Computed values

Within r²SCAN+rVV10, orthorhombic zirconium tin sulfide (ZrSn2S4) (Pbam, #55) is found to have a G of 12 GPa and a Young modulus of 30 GPa.
NaGaP (C2/m) was studied in DFT (PBEsol), where its G equals 20 GPa and its Young modulus equals 51 GPa.
orthorhombic nickel zinc phosphide (Ni2ZnP) (Pnma, #62) was studied in DFT (r2SCAN), where its G equals 63 GPa and its Young modulus equals 167 GPa.
MnP-type RhSb was studied in DFT (r2SCAN), where its G equals 64 GPa and its Young modulus equals 167 GPa.
orthorhombic Y-Pd-Zn compound Y6Pd2Zn (Immm, #71) was studied in DFT (r2SCAN), where its G equals 22 GPa and its Young modulus equals 59 GPa.
GeO2 (P-31m) was studied in DFT (r2SCAN), where its G equals 152 GPa and its Young modulus equals 381 GPa. Experimentally, GeO2 (amorphous) has a Young's modulus of 43 GPa. Experimentally, GeO2 (amorphous, vitreous) has a shear modulus of 18.9 GPa (77 K).
Ti4N3 (C2/m) was studied in DFT (r2SCAN), where its G equals 134 GPa and its Young modulus equals 338 GPa.
Within DFT (r2SCAN), orthorhombic strontium tantalum oxide (SrTa2O6) (Pbam, #55) is found to have a G of 65 GPa and a Young modulus of 168 GPa.